PdRbCsSe$_{2}$ (C2/m), C2/m atomic arrangement with 43% mixed pairs / PET-OMat-S (machine-learned potential) / energy relative to the C2/m order with 71% unlike pairs -2.267 meV/atom